Ga-Zn-O in the amorphous phase (Ga:Zn at. ratio 5:1), 60 Ga atoms, defect-free, quenched sample 6
functional: r²SCAN
remark: not checked against measurements; a learned potential made the glass
mean initial-state 1s binding energy of the 43 Ga atoms bound to 4 O minus that of all Ga atoms: 0.06 eV
mean initial-state 1s binding energy of the 14 Ga atoms bound to 5 O minus that of all Ga atoms: -0.17 eV
mean initial-state 1s binding energy of the 3 Ga atoms bound to 6 O minus that of all Ga atoms: -0.10 eV